| Compound | Space group | Theory | Interband ε2 (3 eV) | Interband ε2 (5 eV) |
|---|---|---|---|---|
| Y3Ga11 | Immm | r2SCAN meta-GGA | 20 | 6.7 |